Crystal & Symmetry & System & Method & Result \\
\hline
Na2Be(CO3)2 & C2, No. 5 & - & DFT (r2SCAN) & mass density 2.29 g/cc; atomisation energy per atom 5.45 eV/atom \\
LuSc(BO3)2 & P2/c, No. 13 & - & DD-r2SCANH with spin-orbit coupling & bandgap difference (lowest direct − fundamental, DD-r2SCANH) 0.00 eV \\
BeTeCl2 & I-4m2, No. 119 & wavelength: 2480, thickness: 10 & r2SCAN+rVV10 & smallest principal plasma frequency ħω_p 0.00 eV; width of the transparency window above the lowest plasmon 3.17 eV; 2480 nm reflectivity 76 %; plasmonic FOM (−Re ε/Im ε) at 2480 nm 4.05; CIE 1976 lightness (L*) 88; colour coordinate a* 0.00 \\
Ca(N3)2 & Fddd, No. 70 & - & r2SCAN+rVV10 with independent particles and HSE06's gap, at long wavelengths & long-wavelength birefringence in the independent-particle approximation 0.669; independent-particle refractive index in the long-wavelength limit 1.94 \\